Computed values

famatinite Ga₃InAs₄, Al substitutional on Ga (site 2 of 2), sublattice concentration 1/12 by Hartree-Fock => theoretical largest eigenvalue gap in the neighborhood of the Fermi level 6.541 eV, theoretical energy gap between occupied and unoccupied states 6.541 eV; vs experiment: In0.25Ga0.75As (alloy, F-43m): band gap 1.18 eV (film, strained on GaAs, optical measurement)
(1 0 0)-oriented Ga₃CuGd surface in I4mm, #107, 4.1-Å-thick slab by PBEsol+SOC => maximum spin magnetic moment on a single atom 6.746 Bohr magnetons, magnitude of the largest atomic orbital magnetic moment 0.110 Bohr magnetons
AgIn8 in I4/mmm, (110) surface, 13.9 Å film by r²SCAN => surface energy per unit area 0.4 J/m^2
K7NaO4 in Imm2 by r²SCAN => atomic volume 24 Å³ per atom
CuNaRb₂F₆ in Fm3̄m, #225, Cd substitutional on Cu, sublattice concentration 1/4 by WC (remark: doubtful: the moment doesn't fit the electron count, so bands are partly filled on this k-mesh) => net spin magnetic moment per cell 6.507 Bohr magnetons, maximum spin magnetic moment on a single atom 0.998 Bohr magnetons
Y₄SiPTe₂ in P2/m, #10 by r²SCAN => length of lattice vector a 7.245 angstrom, cell length b 4.182 angstrom, lattice constant c 7.460 angstrom
Ga₂NiSc₆ in P6̄2m, #189, neutral missing Sc atom (14-fold site), 27-site supercell by r2SCAN+rVV10 => electronic density of states near the Fermi level (within about 0.4 eV) 0.828 states/eV per atom, spin polarization near the Fermi level 27.79 %, maximum spin magnetic moment on a single atom 0.379 Bohr magnetons
InZnScLa in P4₂/mmc, #131 by PET-OMat-S (machine-learned potential) => elastic tensor component C44 32.96 GPa, maximum zone-centre phonon frequency ω_max of the modelled cell 172.5 cm⁻¹, Poisson's ratio (Voigt–Reuss–Hill average) 0.348, longitudinal sound speed in the polycrystalline material 3.541 km/s, polycrystalline transverse sound velocity 1.710 km/s, θD^el 194.4 K
α-V₂Zn₃O₈, Te substitutional on vanadium, sublattice concentration 1/4 by PBEsol => substitutional energy 6.2 eV
Pt₂ZrMg₃ in Pmc2₁, #26, neutral C interstitial, 24-site supercell by HSE06 => electronic density of states near the Fermi level (within about 0.4 eV) 0.337 states/eV per atom
(0 0 1)-oriented SmRbC₂O₆ surface in C2/c, #15, 6.7-Å-thick slab by PBEsol => E_vac − EF 5.4 eV
Ta4W3Mo4 in C2/m, neutral W vacancy (next to 4 Mo, 2 Ta and 2 W), 44-atom cell, from the pure elements by HSE06 (remark: doubtful: it includes the strain energy of another functional's geometry) => energy of formation 4.7 eV